MS0 run on LiO8 (F222) finished: density of electronic states g(E) within roughly 0.2 eV on either side of the Fermi level = 0.309 states/eV per atom
PET-OMat-S (machine-learned potential) run on Ga5PAs3Sb (R3m), +0.75% uniaxial strain along [11-20] finished: min. optical phonon freq. at Γ (imag. as negative) = 38.79 cm^-1
LDA run on RbNaH₂I₄ (I222) finished: calculated band-gap energy = 3.50 eV
PET-MAD-S 1.6 (machine-learned potential) run on Pb₃Si₄Ge (Pm) finished: vt (polycrystal) = 1.961 km/s, ΘD (elastic) = 216.4 K
LDA run on Ge₇S₅Se₂ (R3̄m) finished: calculated band-gap energy = 0.00 eV
PBEsol run on Pb₄Sn₂SeSTe₄ (Cm) finished: vt (polycrystal) = 1.922 km/s, ΘD (elastic) = 203.8 K
HSE03 run on Sc₃Pd₂Ag (P4/mmm) finished: min. optical phonon freq. at Γ (imag. as negative) = 72.63 cm^-1
HSE06+BSE run on YAsO₂F₂ (P4̄m2) finished: binding energy E_bind of the lowest momentum-direct exciton = 0.428 eV, reflectance at 589 nm = 20.35 %, n at 589 nm = 2.644